Crystal  Space group  Case  Method  Remark  Result
α-cristobalite SiO2(101) with 4.9 NH2 per nm²  -  band of the antisymmetric N-H stretch of NH2 bonded to Hf and Si (one mode per cell) at the reacting site after the step N-H* + HfCl4 → N-HfCl3* + HCl, 1.6 nm² cell  HSE06-D3(BJ)  such values missed their lab check in r2SCAN+rVV10; one of several forms of this termination; the product may have lower forms  harmonic wavenumber 3527 cm-1
hydroxyl-covered (0001) face of alpha-Al2O3 with 15.3 bridged OH groups/nm²  -  band of the antisymmetric C-H stretch of CH3 bonded to N (the lower in wavenumber of 2 such; 2 modes per cell) at the reacting site after the step O-H* + SiMe2(NMe2)2 → O-SiMe2(NMe2)* + HNMe2, 1.4 nm² supercell  GGA-PBEsol  such values missed their lab check in r2SCAN+rVV10; the product may have lower forms  harmonic wavenumber (intensity-weighted mean) 2931 cm-1
β-Si3N4(0001) with 6.0 NH2 and 6.0 NH per nm²  -  band of the twist of CH2 bonded to C and Si (mixed with the rock of CH3 bonded to C; the lower in wavenumber of 2 such; one mode per cell) at the reacting site after the step N-H* + Si(nPr)Cl3 → N-Si(nPr)Cl2* + HCl, 1.5 nm² cell  GGA-PBEsol  such values missed their lab check in r2SCAN+rVV10; the product may have lower forms  harmonic wavenumber 966 cm-1
InGaZnO4  #10  (N(O)–N(O)) defect complex, Ga and Zn ordered in rows, charge -1, C1 symmetry, local vibrational mode: the 2nd highest of 2  PBEsol at r2SCAN's lattice  its lab check passed, but had no case like this; may lie within the host's longitudinal optical band  harmonic wavenumber 672 cm-1